- LiMg2InO4 (P4/mmm): r²SCAN+rVV10 calculated band gap 1.94 eV